DFT results

| formula | space group | functional | result |
|---|---|---|---|
| β-copper tetraborate | - | DFT (r2SCAN) | average Bader charge of Cu 1.29 e; average Bader charge of B 2.44 e; average Bader charge of O -1.58 e |
| C15H8F5NO3 | P2_1 | r2SCAN+rVV10 | average Bader charge of C 0.43 e; average Bader charge of H 0.09 e; average Bader charge of O -1.06 e; average Bader charge of N -0.64 e; average Bader charge of F -0.67 e |
| CaY3Se4 | Cmmm | DFT (r2SCAN) | average Bader charge of Ca 1.41 e; average Bader charge of Y 1.71 e; average Bader charge of Se -1.64 e |
| BiPtSr | Pnma | r2SCAN+rVV10 | average Bader charge of Sr 1.38 e; average Bader charge of Pt -1.28 e; average Bader charge of Bi -0.10 e |
| Cs3FeS3 | Cmce | r2SCAN+rVV10 | average Bader charge of Cs 0.79 e; average Bader charge of Fe 1.17 e; average Bader charge of S -1.18 e |
| HfPt4Zn2Ga | P4/mmm | DFT (r2SCAN) | average Bader charge of Hf 1.91 e; average Bader charge of Pt -0.97 e; average Bader charge of Zn 0.56 e; average Bader charge of Ga 0.84 e |
| FeNiO8P2 | P2_1/m | r2SCAN+U | average Bader charge of Ni 1.56 e; average Bader charge of Fe 2.03 e; average Bader charge of P 3.87 e; average Bader charge of O -1.42 e |
| GeNRu2Sr | Cmcm | DFT (r2SCAN) | average Bader charge of Sr 1.40 e; average Bader charge of Ru -0.04 e; average Bader charge of Ge -0.13 e; average Bader charge of N -1.19 e |
| AgYZn3 | Cmcm | DFT (r2SCAN) | average Bader charge of Y 1.73 e; average Bader charge of Ag -0.79 e; average Bader charge of Zn -0.31 e |
| Ir2LaNbTi | I-4m2 | DFT (r2SCAN) | average Bader charge of La 1.49 e; average Bader charge of Ti 1.37 e; average Bader charge of Nb 1.08 e; average Bader charge of Ir -1.97 e |
| NbWMo4 | Cmmm | DFT (r2SCAN) | average Bader charge of Nb 0.74 e; average Bader charge of W -0.31 e; average Bader charge of Mo -0.11 e |
| Er4Rh7Sb6 | Im-3m | DFT (r2SCAN) | average Bader charge of Er 1.66 e; average Bader charge of Rh -0.76 e; average Bader charge of Sb -0.22 e |